DFT results

the study of adsorption in BEEF-vdW (on RPBE's structures) run on orthorhombic Hf₂ZrSb (No. 63), (010) slab finished: standard deviation of the hydrogen adsorption energy over the BEEF-vdW ensemble = 0.15 eV, σ(E_ads) of OH from the BEEF-vdW ensemble = 0.21 eV, standard deviation of E_ads(H) − E_ads(OH) over the BEEF-vdW ensemble = 0.10 eV
the study of adsorption in BEEF-vdW (on RPBE's structures) run on B20 nickel monosilicide, (201) slab finished: standard deviation of the hydrogen adsorption energy over the BEEF-vdW ensemble = 0.06 eV, σ(E_ads) of CO from the BEEF-vdW ensemble = 0.10 eV, standard deviation of E_ads(H) − E_ads(CO) over the BEEF-vdW ensemble = 0.09 eV
the study of adsorption in BEEF-vdW (on RPBE's structures) run on monoclinic Ho₃Pd₇Si₄ (No. 12), (112) slab finished: standard deviation of the hydrogen adsorption energy over the BEEF-vdW ensemble = 0.06 eV, standard deviation of the oxygen adsorption energy over the BEEF-vdW ensemble = 0.29 eV, BEEF-vdW ensemble uncertainty in the adsorption energy difference between H and O = 0.30 eV
the study of adsorption in BEEF-vdW (on RPBE's structures) run on hexagonal Zr₅Pb₃As (No. 193), (112̄2) slab finished: standard deviation of the hydrogen adsorption energy over the BEEF-vdW ensemble = 0.09 eV
the study of adsorption in BEEF-vdW (on RPBE's structures) run on trigonal IrCu₂ (No. 164), (0001) slab, slab: large finished: standard deviation of the hydrogen adsorption energy over the BEEF-vdW ensemble = 0.09 eV, σ(E_ads) of CO from the BEEF-vdW ensemble = 0.11 eV, standard deviation of E_ads(H) − E_ads(CO) over the BEEF-vdW ensemble = 0.11 eV
the study of adsorption in BEEF-vdW (on RPBE's structures) run on tetragonal Cu₂As (No. 129), (001) slab, slab: large finished: standard deviation of the hydrogen adsorption energy over the BEEF-vdW ensemble = 0.56 eV, standard deviation of the oxygen adsorption energy over the BEEF-vdW ensemble = 0.43 eV, BEEF-vdW ensemble uncertainty in the adsorption energy difference between H and O = 0.20 eV
the study of adsorption in BEEF-vdW (on RPBE's structures) run on tetragonal W₂Al (No. 136), (001) slab finished: standard deviation of the hydrogen adsorption energy over the BEEF-vdW ensemble = 0.06 eV